Computed values

crystal & symmetry & case & functional & remark & result \\
\hline
MnCo$_2$Sn intermetallic & P4/mmm & neutral Co-on-Sn antisite defect (Co$_\text{Sn}$), supercell size: 32 atoms, reference: pure elements & DFT-LDA & doubtful: it includes the strain energy of another functional's geometry & defect formation energy 1.6 eV \\
BaScAu & P4/nmm & Hf substituting for Sc, 1 in 8 & r²SCAN+SOC & - & substitution energy E$_{sub}$ 0.7 eV \\
CoI3 & C2/m & sheet, 2 layers & r²SCAN+rVV10 & - & cleavage energy 0.3 J/m^2 \\
Mg$_3$Sc$_4$Hf intermetallic & P4/mmm & neutral Sc-on-Mg antisite defect (Sc$_\text{Mg}$) (site 1 of 2), supercell size: 32 atoms, reference: pure elements & r2SCAN meta-GGA & - & defect formation energy 0.4 eV \\
alpha-tin monosulfide & - & Mo incorporated on the Sn sublattice (Mo$_\text{Sn}$), 1 out of 16 & AK13 & - & net spin magnetic moment per cell 1.999 μB; largest single-site spin moment (m$_{max}$) 2.027 μB \\
Zr$_5$FePt$_2$ intermetallic & Pbam & - & PET-OMat-S (machine-learned potential) & - & bulk elastic modulus 123 GPa \\
NbTi$_2$Si$_2$C$_5$ & P3m1 & - & BEEF-vdW & - & D(E) averaged from about 0.4 eV below to about 0.4 eV above E$_F$ 0.325 states/eV per atom \\
HfRh4Zn2Si & P4/mmm & Ge substituting for Si, 1 in 4 & r2SCAN meta-GGA & - & substitution energy E$_{sub}$ 0.7 eV \\